Simulation summary

Q: What does LDA give for Cu2HgGeSe2Te2 (space group #42) (biaxial ε∥ = +0.8%, (010) plane)?
A: The calculated band gap is 0.00 eV.

Q: What does r2SCAN+D3(BJ) give for HfPt4Se9Te (space group #156) (biaxial ε∥ = +2.4%, (0001) plane)?
A: The volume is 22.5 Å³ per atom.

Task: estimate the HSE06 result for Nb3Au (space group Pm-3n) (remark: doubtful: it includes the strain energy of another functional's geometry).
Answer: formation energy per atom -0.11 eV/atom

Q: What does r2SCAN+D3(BJ) give for MgIn2SiO6 (space group #148)?
A: The formation energy per atom is -2.37 eV/atom.

Task: estimate the AM05 result for Na4Be4As3P (space group #107) (remark: doubtful: it includes the strain energy of another functional's geometry).
Answer: formation energy per atom -0.37 eV/atom

Task: estimate the vdW-DF2 result for LiZn2InSe4 (space group #121).
Answer: wavenumber of the lowest-lying optical phonon at the Brillouin zone centre (negative if imaginary) 61.99 1/cm

Q: What does PBEsol give for AlZrZn2 (space group #123) (remark: without LO-TO splitting)?
A: The highest-frequency Γ mode without LO–TO splitting is 253 1/cm.

Task: estimate the r2SCAN result for Ti2AuB2 (space group #65).
Answer: wavenumber of the lowest-lying optical phonon at the Brillouin zone centre (negative if imaginary) 123.1 1/cm

Q: What does SevenNet-0 (machine-learned potential) give for BaCaNi (space group #11) (remark: doubtful: it relaxed to a cell whose proportions differ from the given one's by over 8%)?
A: The volume is 34.4 Å³ per atom.

Task: estimate the r2SCAN result for Ni2CuGa3 (space group P-3m1).
Answer: volume 12.3 Å³ per atom

Q: What does PET-MAD-S 1.6 (machine-learned potential) give for BaZn2AgGe (space group #107)?
A: The G_VRH is 22.54 GPa, the isotropic Young's modulus in the Voigt–Reuss–Hill (VRH) scheme is 59.26 GPa, the elastic constant C11 is 92.12 GPa, the elastic constant C12 is 20.72 GPa, the elastic constant C13 is 44.59 GPa and the elastic constant C33 is 76.17 GPa.

Q: What does vdW-DF3-opt2 give for InGa4P5 (space group #160) (remark: doubtful: it includes the strain energy of another functional's geometry)?
A: The formation energy per atom is -0.33 eV/atom.